Calculated properties

a shorted capacitor of tetragonal (P4mm) BaTiO3 (001) between SrO-ended SrRuO3(001) electrodes, 13 cation planes thick, ending in TiO2, cubic perovskite SrRuO3 strained to fit the film, abrupt single-domain model / LDA on r²SCAN+rVV10 geometries (remark: the same calculation in HSE06 missed its lab check; a band edge may be pinned at the Fermi level) / Φn (P pointing away from the interface): 0.72 eV / n-type Schottky barrier with polarisation pointing towards the interface: 0.23 eV / p-type SBH (polarization away from the interface): 1.03 eV / p-type SBH (polarization into the interface): 1.52 eV
shorted MIM capacitor with a wurtzite AlN(0001) dielectric and W(110) electrodes, 8-cation-layer monodomain film, abrupt interfaces, body-centered cubic tungsten strained to match / RPBE on r²SCAN+rVV10 geometries (remark: the same calculation in HSE06 missed its lab check) / Φn (P pointing away from the interface): 1.74 eV / n-type Schottky barrier with polarisation pointing towards the interface: 2.58 eV / p-type SBH (polarization away from the interface): 2.62 eV / p-type SBH (polarization into the interface): 1.79 eV
a shorted capacitor of wurtzite AlN (0001) between W-ended WN(0001) electrodes, 8 cation planes thick, NiAs-type WN strained to fit the film, abrupt single-domain model / PBEsol on r²SCAN+rVV10 geometries (remark: the same calculation in HSE06 missed its lab check) / Φn (P pointing away from the interface): 1.87 eV / n-type Schottky barrier with polarisation pointing towards the interface: 2.58 eV / p-type SBH (polarization away from the interface): 2.37 eV / p-type SBH (polarization into the interface): 1.66 eV
polar Pca2_1 ZrO2(001) slab between the B faces of two ZrB2(0001) electrodes shorted together, 8-cation-layer monodomain film, abrupt interfaces, AlB2-type ZrB2 electrodes strained to match, cubic fluorite as the polarization reference / HSE06 band edges on the r²SCAN+rVV10 line-up (remark: this method missed its lab check) / Φn (P pointing away from the interface): 2.11 eV / n-type Schottky barrier with polarisation pointing towards the interface: 2.25 eV / p-type SBH (polarization away from the interface): 3.49 eV / p-type SBH (polarization into the interface): 3.35 eV
Au(111)/Pca2_1-Hf0.5Zr0.5O2(111)/Au(111) junction in short circuit, idealized single-domain stack with sharp interfaces, ordered alloy film of 6 cation planes, its in-plane lattice imposed on cubic close-packed Au, polarization taken as the change from cubic fluorite / HSE06 band edges on the r²SCAN+rVV10 line-up (remark: this method missed its lab check; the electrode is strained by up to 7.2%; an electrode reconstructed) / Φn (P pointing away from the interface): 2.94 eV / n-type Schottky barrier with polarisation pointing towards the interface: 2.58 eV / p-type SBH (polarization away from the interface): 2.81 eV / p-type SBH (polarization into the interface): 3.17 eV
shorted Hf0.5Zr0.5O2-based FeCAP (Pca21 phase, (001) orientation) with CoSi2(001) electrodes terminated by silicon, 8 cation planes thick, ordered alloy, fluorite-type CoSi2 strained to fit the film, abrupt single-domain model, polarization counted from cubic fluorite, with 1 O removed for each outermost cation at its top interface, polarized toward the top interface / PBEsol on r²SCAN+rVV10 geometries (remark: the same calculation in HSE06 missed its lab check; the electrode is strained by up to 5.1%) / Φn (P pointing away from the interface): 1.09 eV / n-type Schottky barrier with polarisation pointing towards the interface: 0.38 eV / p-type SBH (polarization away from the interface): 2.90 eV / p-type SBH (polarization into the interface): 3.61 eV
a shorted capacitor of wurtzite Al0.67Sc0.33N (0001) between Pt(111) electrodes, 8 cation planes thick, ordered alloy with zigzag chains of the rarer cation, at -2% biaxial strain, fcc Pt strained to fit the film, abrupt single-domain model / LDA on r²SCAN+rVV10 geometries (remark: the same calculation in HSE06 missed its lab check) / Φn (P pointing away from the interface): 1.73 eV / n-type Schottky barrier with polarisation pointing towards the interface: 2.09 eV / p-type SBH (polarization away from the interface): 1.32 eV / p-type SBH (polarization into the interface): 0.95 eV
polar Pca2_1 Hf0.5Zr0.5O2(001) slab between the (110) faces of two tungsten electrodes shorted together, thickness 8 cation layers, ordered alloy, bcc-W strained to the film's in-plane lattice, single domain, abrupt interfaces, cubic fluorite as the polarization reference, top interface enriched by 1/6 O per outermost cation, polarization pointing up / TASK on r²SCAN+rVV10 geometries (remark: the same calculation in HSE06 missed its lab check) / Φn (P pointing away from the interface): 1.94 eV / n-type Schottky barrier with polarisation pointing towards the interface: 2.23 eV / p-type SBH (polarization away from the interface): 3.41 eV / p-type SBH (polarization into the interface): 3.11 eV
short-circuited RuAl/PbTiO3/RuAl (001) heterostructure with Ru-terminated RuAl and with PbTiO3 in the tetragonal P4mm phase, 17 cation planes with PbO outermost, RuAl (structure type CsCl) strained to the film's in-plane cell, sharp-interface monodomain model / PBEsol with a finer k-mesh on r²SCAN+rVV10 geometries (remark: the same calculation in HSE06 missed its lab check; the electrode is strained by up to 8.0%) / Φn (P pointing away from the interface): 0.31 eV / n-type Schottky barrier with polarisation pointing towards the interface: 0.46 eV / p-type SBH (polarization away from the interface): 1.40 eV / p-type SBH (polarization into the interface): 1.25 eV
a shorted capacitor of wurtzite Al0.67Sc0.33N (0001) between Al(111) electrodes, 8 cation planes thick, ordered alloy with zigzag chains of the rarer cation, fcc Al strained to fit the film, abrupt single-domain model, with 1/3 F added for each outermost cation at its top interface, polarized away from the top interface / HSE06 band edges on the r²SCAN+rVV10 line-up (remark: this method missed its lab check; an electrode reconstructed) / Φn (P pointing away from the interface): 2.04 eV / n-type Schottky barrier with polarisation pointing towards the interface: 1.36 eV / p-type SBH (polarization away from the interface): 2.00 eV / p-type SBH (polarization into the interface): 2.68 eV
a shorted capacitor of tetragonal (P4mm) KNbO3 (001) between VO2-ended SrVO3(001) electrodes, 17 cation planes thick, ending in KO, cubic perovskite SrVO3 strained to fit the film, abrupt single-domain model / LDA on r²SCAN+rVV10 geometries (remark: the same calculation in HSE06 missed its lab check; sensitive to the k-mesh; sensitive to spin; carriers spilled into the film in r2SCAN+rVV10, so barriers and fields reflect a pinned band edge, not the interface) / Φn (P pointing away from the interface): -0.04 eV / n-type Schottky barrier with polarisation pointing towards the interface: -0.22 eV / p-type SBH (polarization away from the interface): 1.57 eV / p-type SBH (polarization into the interface): 1.74 eV
polar Pca2_1 HfO2(001) slab between the (110) faces of two niobium electrodes shorted together, single-domain ferroelectric 8 cation planes thick, misfit taken up by straining bcc Nb, abrupt interfaces, taking P = 0 for cubic fluorite / r²SCAN+rVV10 (remark: the same calculation in HSE06 missed its lab check) / Φn (P pointing away from the interface): 1.55 eV / n-type Schottky barrier with polarisation pointing towards the interface: 1.78 eV / p-type SBH (polarization away from the interface): 3.45 eV / p-type SBH (polarization into the interface): 3.21 eV
wurtzite Al0.67Sc0.33N(0001) capacitor with Ti-terminated TiB2(0001) electrodes under short-circuit boundary conditions, t = 8 cation layers, ordered zigzag chains of minority cations, TiB2 (AlB2 type) strained to film, monodomain, abrupt interfaces / RPBE on r²SCAN+rVV10 geometries (remark: the same calculation in HSE06 missed its lab check; the electrode is strained by up to 6.8%; sensitive to spin) / Φn (P pointing away from the interface): 0.49 eV / n-type Schottky barrier with polarisation pointing towards the interface: 1.56 eV / p-type SBH (polarization away from the interface): 2.59 eV / p-type SBH (polarization into the interface): 1.53 eV
polar Pca2_1 Hf0.5Zr0.5O2(001) slab between the (110) faces of two molybdenum electrodes shorted together, 8 cation planes thick, ordered alloy, bcc Mo strained to fit the film, abrupt single-domain model, polarization counted from cubic fluorite, with 1/2 O removed for each outermost cation at its top interface, polarized toward the top interface / r²SCAN+rVV10 (remark: the same calculation in HSE06 missed its lab check) / Φn (P pointing away from the interface): 1.58 eV / n-type Schottky barrier with polarisation pointing towards the interface: 0.97 eV / p-type SBH (polarization away from the interface): 3.02 eV / p-type SBH (polarization into the interface): 3.63 eV
Al(111)/Pca2_1-Hf0.5Zr0.5O2(111)/Al(111) junction in short circuit, idealized single-domain stack with sharp interfaces, ordered alloy film of 6 cation planes, its in-plane lattice imposed on cubic close-packed Al, polarization taken as the change from cubic fluorite / LDA on r²SCAN+rVV10 geometries (remark: the same calculation in HSE06 missed its lab check) / Φn (P pointing away from the interface): 0.73 eV / n-type Schottky barrier with polarisation pointing towards the interface: 0.82 eV / p-type SBH (polarization away from the interface): 3.24 eV / p-type SBH (polarization into the interface): 3.14 eV
hexagonal wurtzite AlN(0001) slab between the N-terminated (111) surfaces of two VN electrodes shorted together, single-domain slab with 8 cation planes, VN in the NaCl structure strained to fit it, atomically abrupt interfaces / HSE06 band edges on the r²SCAN+rVV10 line-up (remark: this method missed its lab check; the electrode is strained by up to 5.6%; an electrode reconstructed) / Φn (P pointing away from the interface): 3.67 eV / n-type Schottky barrier with polarisation pointing towards the interface: 4.20 eV / p-type SBH (polarization away from the interface): 2.02 eV / p-type SBH (polarization into the interface): 1.49 eV
Ir(111)/Pca2_1-HfO2(111)/Ir(111) junction in short circuit, tFE = 6 cation layers, Ir (fcc) strained to the FE, abrupt interfaces, single domain, P referenced to Fm-3m fluorite / HSE06 band edges on the r²SCAN+rVV10 line-up (remark: this method missed its lab check) / Φn (P pointing away from the interface): 2.87 eV / n-type Schottky barrier with polarisation pointing towards the interface: 3.01 eV / p-type SBH (polarization away from the interface): 3.23 eV / p-type SBH (polarization into the interface): 3.09 eV
polar Pca2_1 Hf0.5Zr0.5O2(001) slab between the (0001) faces of two hafnium electrodes shorted together, 8-cation-layer ordered-alloy film, hcp Hf coherently strained to it, single domain, atomically abrupt interfaces, cubic fluorite as the polarization reference / PBEsol on r²SCAN+rVV10 geometries (remark: the same calculation in HSE06 missed its lab check; the electrode is strained by up to 5.1%) / Φn (P pointing away from the interface): 0.80 eV / n-type Schottky barrier with polarisation pointing towards the interface: 1.17 eV / p-type SBH (polarization away from the interface): 3.25 eV / p-type SBH (polarization into the interface): 2.88 eV
polar tetragonal (P4mm) PbTiO3(001) slab between the (001) faces of two short-circuited vanadium electrodes, 17 cation planes with PbO outermost, V in the bcc structure strained to the film's in-plane cell, sharp-interface monodomain model / PBEsol on r²SCAN+rVV10 geometries (remark: the same calculation in HSE06 missed its lab check; the electrode is strained by up to 7.9%; carriers spilled into the film in r2SCAN+rVV10, so barriers and fields reflect a pinned band edge, not the interface) / Φn (P pointing away from the interface): 0.01 eV / n-type Schottky barrier with polarisation pointing towards the interface: 0.04 eV / p-type SBH (polarization away from the interface): 1.71 eV / p-type SBH (polarization into the interface): 1.68 eV
polar Pca2_1 Hf0.5Zr0.5O2(111) slab between the (0001) faces of two ruthenium electrodes shorted together, 6 cation planes thick, ordered alloy, hcp Ru strained to fit the film, abrupt single-domain model, polarization counted from cubic fluorite, with Nb in place of all the outermost cations and 1/2 O added for each outermost cation at its top interface, polarized toward the top interface / PBEsol with a finer k-mesh on r²SCAN+rVV10 geometries (remark: the same calculation in HSE06 missed its lab check; the film became distorted at an interface) / Φn (P pointing away from the interface): 1.65 eV / n-type Schottky barrier with polarisation pointing towards the interface: 1.54 eV / p-type SBH (polarization away from the interface): 2.44 eV / p-type SBH (polarization into the interface): 2.55 eV
polar tetragonal (P4mm) PbTiO3(001) slab between the (001) faces of two short-circuited platinum electrodes, 17 cation planes thick, ending in PbO, fcc Pt strained to fit the film, abrupt single-domain model, with Ca in place of all the outermost cations at its top interface, polarized away from the top interface / LDA on r²SCAN+rVV10 geometries (remark: the same calculation in HSE06 missed its lab check) / Φn (P pointing away from the interface): 1.20 eV / n-type Schottky barrier with polarisation pointing towards the interface: 0.76 eV / p-type SBH (polarization away from the interface): 0.40 eV / p-type SBH (polarization into the interface): 0.85 eV
Rh(111)/Pca2_1-ZrO2(111)/Rh(111) junction in short circuit, tFE = 6 cation layers, Rh (fcc) strained to the FE, abrupt interfaces, single domain, P referenced to Fm-3m fluorite / PBEsol on r²SCAN+rVV10 geometries (remark: the same calculation in HSE06 missed its lab check) / Φn (P pointing away from the interface): 1.63 eV / n-type Schottky barrier with polarisation pointing towards the interface: 1.73 eV / p-type SBH (polarization away from the interface): 2.19 eV / p-type SBH (polarization into the interface): 2.08 eV
polar tetragonal (P4mm) KNbO3(001) slab between the (001) faces of two short-circuited silver electrodes, 17 cation planes thick, ending in NbO2, fcc Ag strained to fit the film, abrupt single-domain model, polarity named as it started / TASK on r²SCAN+rVV10 geometries (remark: the same calculation in HSE06 missed its lab check; the film lost most of its polarization as it relaxed; sensitive to the k-mesh; carriers spilled into the film in r2SCAN+rVV10, so barriers and fields reflect a pinned band edge, not the interface; rough, as the potential in the film isn't linear) / Φn (P pointing away from the interface): -0.45 eV / n-type Schottky barrier with polarisation pointing towards the interface: -0.40 eV / p-type SBH (polarization away from the interface): 2.85 eV / p-type SBH (polarization into the interface): 2.80 eV
a shorted capacitor of tetragonal (P4mm) KNbO3 (001) between Al(001) electrodes, 16 cation planes thick, ending in NbO2 below and KO above, fcc Al strained to fit the film, abrupt single-domain model, polarized toward the top interface / TASK on r²SCAN+rVV10 geometries (remark: the same calculation in HSE06 missed its lab check; an electrode reconstructed; sensitive to the k-mesh; carriers spilled into the film in r2SCAN+rVV10, so barriers and fields reflect a pinned band edge, not the interface) / Φn (P pointing away from the interface): -0.39 eV / n-type Schottky barrier with polarisation pointing towards the interface: -0.32 eV / p-type SBH (polarization away from the interface): 2.83 eV / p-type SBH (polarization into the interface): 2.76 eV
a shorted capacitor of polar (Pca21) Hf0.5Zr0.5O2 (001) between Ir(111) electrodes, 8 cation planes thick, ordered alloy, fcc Ir strained to fit the film, abrupt single-domain model, polarization counted from cubic fluorite / HSE06 band edges on the r²SCAN+rVV10 line-up (remark: this method missed its lab check; the electrode is strained by up to 6.7%) / Φn (P pointing away from the interface): 3.29 eV / n-type Schottky barrier with polarisation pointing towards the interface: 3.40 eV / p-type SBH (polarization away from the interface): 2.51 eV / p-type SBH (polarization into the interface): 2.40 eV
a shorted capacitor of wurtzite AlN (0001) between Zr(0001) electrodes, 8 cation planes thick, hcp Zr strained to fit the film, single domain / LDA on r²SCAN+rVV10 geometries (remark: the same calculation in HSE06 missed its lab check; an electrode reconstructed; an interface reacted) / Φn (P pointing away from the interface): 1.86 eV / n-type Schottky barrier with polarisation pointing towards the interface: 2.30 eV / p-type SBH (polarization away from the interface): 2.47 eV / p-type SBH (polarization into the interface): 2.03 eV
short-circuited thin-film capacitor of (001)-oriented P4mm PbTiO3 contacted by the SrO planes of two SrRuO3(001) electrodes, 17 cation planes thick, ending in TiO2, cubic perovskite SrRuO3 strained to fit the film, abrupt single-domain model, with Al in place of all the outermost cations at its top interface, polarized toward the top interface, reached by spontaneous reversal from the opposite polarity / r²SCAN+rVV10 (remark: the same calculation in HSE06 missed its lab check; sensitive to spin; carriers spilled into the film in r2SCAN+rVV10, so barriers and fields reflect a pinned band edge, not the interface) / Φn (P pointing away from the interface): 2.06 eV / n-type Schottky barrier with polarisation pointing towards the interface: 1.12 eV / p-type SBH (polarization away from the interface): -0.06 eV / p-type SBH (polarization into the interface): 0.89 eV
a shorted capacitor of tetragonal (P42/nmc) ZrO2 (100) between Si-ended CoSi2(001) electrodes, 8 cation planes thick, clamped to the polar phase's lattice, pseudocubic indices, fourfold axis in the plane along the polar phase's long axis, fluorite-type CoSi2 strained to fit the film, abrupt single-domain model / PBEsol with a finer k-mesh on r²SCAN+rVV10 geometries (remark: the same calculation in HSE06 missed its lab check; the film's middle turned polar) / average electron Schottky barrier of the top and bottom interfaces: 1.25 eV / EF − E_VBM (mean of both interfaces): 2.58 eV
shorted MIM capacitor with a wurtzite GaN(0001) dielectric and Au(111) electrodes, 8 cation layers thick, fcc Au strained to match the film, abrupt interfaces, single domain / r²SCAN+rVV10 (remark: the same calculation in HSE06 missed its lab check; in GaN, electron barriers came out too high and hole barriers too low) / Φn (P pointing away from the interface): 1.77 eV / n-type Schottky barrier with polarisation pointing towards the interface: 0.96 eV / p-type SBH (polarization away from the interface): 0.58 eV / p-type SBH (polarization into the interface): 1.39 eV
polar Pca2_1 HfO2(001) slab between the B faces of two TiB2(0001) electrodes shorted together, 8-cation-layer monodomain film, abrupt interfaces, AlB2-type TiB2 electrodes strained to match, cubic fluorite as the polarization reference / HSE06 band edges on the r²SCAN+rVV10 line-up (remark: this method missed its lab check) / Φn (P pointing away from the interface): 2.88 eV / n-type Schottky barrier with polarisation pointing towards the interface: 3.39 eV / p-type SBH (polarization away from the interface): 3.35 eV / p-type SBH (polarization into the interface): 2.85 eV
short-circuited RuAl/BaTiO3/RuAl (001) heterostructure with Ru-terminated RuAl and with BaTiO3 in the tetragonal P4mm phase, 16 cation planes thick, ending in TiO2 below and BaO above, CsCl-type RuAl strained to fit the film, abrupt single-domain model, polarized away from the top interface / spin-polarized r²SCAN+rVV10 on geometries relaxed without spin (remark: the same calculation in HSE06 missed its lab check; the electrode is strained by up to 5.9%; carriers spilled into the film in r2SCAN+rVV10, so barriers and fields reflect a pinned band edge, not the interface) / Φn (P pointing away from the interface): -0.12 eV / n-type Schottky barrier with polarisation pointing towards the interface: -0.05 eV / p-type SBH (polarization away from the interface): 2.35 eV / p-type SBH (polarization into the interface): 2.27 eV
short-circuited IrAl/KNbO3/IrAl (001) heterostructure with Ir-terminated IrAl and with KNbO3 in the tetragonal P4mm phase, 17 cation planes with KO outermost, IrAl (structure type CsCl) strained to the film's in-plane cell, sharp-interface monodomain model / PBEsol with a finer k-mesh on r²SCAN+rVV10 geometries (remark: the same calculation in HSE06 missed its lab check; the electrode is strained by up to 6.1%; sensitive to the k-mesh; carriers spilled into the film in r2SCAN+rVV10, so barriers and fields reflect a pinned band edge, not the interface) / Φn (P pointing away from the interface): 0.25 eV / n-type Schottky barrier with polarisation pointing towards the interface: -0.20 eV / p-type SBH (polarization away from the interface): 1.29 eV / p-type SBH (polarization into the interface): 1.74 eV